First-principles data

Calculations on Zn2SO4 (P2/c) with r2SCAN+D3(BJ) yield a mass density of 3.943 g cm⁻³, a nearest-neighbor distance averaged over all atoms of 1.648 Å, a lattice constant a of 5.473 Å, a lattice parameter b of 4.336 Å, a cell length c of 8.066 Å and a β (conventional cell) of 93.64 degrees.

Calculations on tetragonal NaLiHgTe$_2$ (I$\bar{4}$m2, tetragonal) with DFT-PBEsol (remark: doubtful: the gap is so narrow that the bands may be inverted) yield a directionally averaged hole effective mass (harmonic mean) of 0.078 m_e.